Computed values

Task: estimate the PBEsol on HSE06 geometries result for an As dangling bond (backed by one Al, one Ga and one In) (charge -1; 0.8 Å into the In0.5Ga0.5As from the interface; nearest its centre are As at 0.0 Å, Ga at 2.5 Å and Al at 2.5 Å) in a stack of Al2O3 on As-terminated In0.5Ga0.5As(001) (remark: atoms' shifts narrowly missed their lab check; one small model of the interface; the alloy is an ordered stand-in).
Answer: initial-state contribution to the defect-induced As 3d binding-energy shift of an atom 0.0 Å from the defect's center -0.87 eV, initial-state contribution to the defect-induced Ga 2p binding-energy shift of an atom 2.5 Å from the defect's center -0.30 eV, initial-state contribution to the defect-induced Al 2p binding-energy shift of an atom 2.5 Å from the defect's center -0.44 eV, initial-state contribution to the defect-induced In 3d binding-energy shift of an atom 2.7 Å from the defect's center -0.35 eV, initial-state contribution to the defect-induced O 1s binding-energy shift of an atom 3.1 Å from the defect's center -0.28 eV and initial-state contribution to the defect-induced Al 2p binding-energy shift of an atom 3.2 Å from the defect's center -0.14 eV